Computed values

Compound  Space group  Case  Theory  RPA-corrected E_f(V_Pd) [eV]
cubic LiPdGa2  Fm-3m  neutral missing Pd atom (VPd)  r2SCAN with the RPA's correction  2.11
Heusler Pd2TiAl  Fm-3m  neutral Pd vacancy  r2SCAN with the RPA's correction  1.86